{"compound": "VNb3Te8", "space_group": "P-6m2", "method": "rVV10", "formation energy [eV/atom]": -0.34}
{"compound": "magnesium tin nitride", "space_group": "R-3m", "method": "LDA", "remark": "doubtful: it includes the strain energy of another functional's geometry", "formation energy [eV/atom]": -0.60}
{"compound": "C7H9NO2Se", "space_group": "P1", "method": "rVV10", "formation energy [eV/atom]": -0.15}
{"compound": "InNb3N", "space_group": "Cmcm", "method": "PET-MAD-S 1.6 (machine-learned potential)", "formation energy [eV/atom]": -0.61}
{"compound": "Mn2La3N3P2", "space_group": "I4/mmm", "method": "MS-PBEl", "remark": "doubtful: it includes the strain energy of another functional's geometry", "formation energy [eV/atom]": -1.17}
{"compound": "Pb2In6Ba", "space_group": "P4/mmm", "method": "r2SCAN+SOC", "formation energy [eV/atom]": -0.19}
{"compound": "Ga2InPAs2", "space_group": "Imm2", "method": "r2SCAN", "formation energy [eV/atom]": -0.44}
{"compound": "Ti2TaNbCo12", "space_group": "P4/mmm", "method": "r2SCAN", "formation energy [eV/atom]": -0.07}